{"compound": "CaCu5-type Cu5La", "system": "r2SCAN structure", "method": "HSE06 + Boltzmann transport with a constant relaxation time", "remark": "the same calculation in r2SCAN missed its lab check on Hall coefficients for a constant mean free path; a component's sign depends on the scattering that is assumed; so anisotropic that a polycrystal's value can lie far from the mean", "ordinary Hall effect (OHE) coefficient in a weak a-axis magnetic field at 295 K (negative for electrons) [×10⁻¹⁰ m³/C]": 0.153, "ordinary Hall coefficient R0 in the low-field limit (T = 295 K, H ∥ c, negative for electrons) [×10⁻¹⁰ m³/C]": -12.2, "orientation-averaged normal Hall coefficient at 295 K (low field, negative for n-type conduction) [×10⁻¹⁰ m³/C]": -3.98}
{"compound": "AlH2(acac)* → AlH2* + acac* on CoAl(110) (Al/Co termination)", "system": "acac: acetylacetonate", "method": "r²SCAN+rVV10//rev-vdW-DF2", "remark": "the same calculation in rev-vdW-DF2 missed its lab check; a much lower path may exist; the slab's lower magnetic state isn't used", "forward barrier Ea,fwd, referenced to the adsorbed reactant [eV]": 1.93, "transition-state energy referenced to the vapor-phase reactant [eV]": -2.09}
{"compound": "Mo (bcc) Σ57[-111](871) STGB", "method": "DFT-r2SCAN", "remark": "this method missed its lab check", "grain boundary energy [J/m2]": 1.572, "boundary excess volume Vxs per unit area [angstrom]": 0.18}
{"compound": "isolated neutral N–V atom pair", "system": "lowest electronic state found, spin-unrestricted", "method": "scalar-relativistic r²SCAN", "⟨S^2⟩ at 0.35 Å separation": 0.00, "⟨S^2⟩ at 0.4 Å separation": 0.00, "⟨S^2⟩ at 0.45 Å separation": 2.00, "⟨S^2⟩ at 0.5 Å separation": 2.00, "⟨S^2⟩ at 0.6 Å separation": 2.00, "⟨S^2⟩ at 0.7 Å separation": 6.00}
{"compound": "diamond cubic elemental silicon", "space_group": "Fd-3m, cubic", "system": "interstitial Ca atom, charge +1, spin 1/2, about C3v symmetry, nucleus: Si with 4 Si at 2.36 Å, 7.07 Å from the atom with the most spin, mean of 3 alike", "method": "r²SCAN on HSE06 geometries", "remark": "probably depends on the cell's size", "integrated spin magnetization in the atom's Voronoi volume [electrons]": 0.002}
{"compound": "amorphous InGaZnO4 (quenching rate = 270 K/ps) containing one interstitial N2 molecule", "system": "at a site beside a void where it rests at charge 0 as an N2 molecule, with N bonded to no metal, and N bonded to no metal, Fermi level at the conduction band minimum, against N2 gas", "method": "DFT-HSE06", "remark": "a learned potential made the glass; not checked against measurements; without dispersion; one site in one model", "E_form, charge state 0 [eV]": 0.24}
{"compound": "amorphous 3:1:2 indium-gallium-zinc oxide", "system": "O atom (bonded to 1 In, 1 Ga and 1 Zn; 2.88 Å from the defect) at an O vacancy (charge +2; the missing O was bonded to 1 In, 1 Ga and 2 Zn; nearest metals Zn at 2.3 Å, In at 2.7 Å, Zn at 2.7 Å, Ga at 2.9 Å and Ga at 3.3 Å)", "method": "DFT-r2SCAN", "remark": "such values missed their lab check; a learned potential made the glass", "C_Q(¹⁷O) [MHz]": 3.55, "η (EFG)": 0.81}
{"compound": "a-In-Zn-O (cation ratio In:Zn = 5:1)", "system": "In atom (bonded to 5 O at 2.04 to 2.18 Å), defect-free, quenched sample 1", "method": "r²SCAN with semicore states", "remark": "such values missed their lab check, which had only other elements; a learned potential made the glass", "C_Q(¹¹⁵In) [MHz]": -242}